Cs2TlTiOF5 [I4mm, no. 107]
functional: r2SCAN shifted to the HSE06 gap
refractive index at 589 nm (across c): 1.67
refractive index at 589 nm (along c): 1.80